{"formula": "trigonal Mg3Rh2H12", "sg": "No. 147", "xc": "the RPA on a reaction (on r²SCAN's orbitals)", "average H2 desorption energy for complete release (RPA) [eV per molecule]": 0.26}